Calculated properties

free-standing SnO<sub>2</sub>(001) (α-PbO<sub>2</sub>-type parent phase, Pbcn, No. 60, thickness of 4 cation layers) (indices based on a 4.7 × 5.7 × 5.2 Å unit cell, bare surfaces) was studied in one-shot HSE06 on r2SCAN+rVV10 orbitals and geometries (remark: not checked against measurements), where its ΔE<sub>bulk</sub> of the parent crystal vs. rutile (P42/mnm) equals 59.5 meV per cation.
Within r2SCAN on r2SCAN+rVV10 geometries, a freestanding anatase-phase (I41/amd) TiO<sub>2</sub> nanosheet with (100) faces and 3 cation layers (unpassivated) (remark: not checked against measurements; these methods wrongly put other TiO2 phases below rutile) is found to have a ΔE<sub>bulk</sub> of the parent crystal vs. rutile (P42/mnm) of -42.5 meV per cation.
free-standing GeO<sub>2</sub>(001) (α-PbO<sub>2</sub>-type parent phase, Pbcn, No. 60, thickness of 4 cation layers) (indices based on a 4.3 × 5.3 × 4.8 Å unit cell, bare surfaces) was studied in r2SCAN on r2SCAN+rVV10 geometries (remark: not checked against measurements), where its ΔE<sub>bulk</sub> of the parent crystal vs. rutile (P42/mnm) equals 108.8 meV per cation.